DFT results

Sb substituting for Ta in TaNbSi3C5 (space group P3m1) (1 in 4) was studied in OFR2, where its average DOS within approximately ±0.4 eV of the Fermi level equals 0.310 states/eV per atom.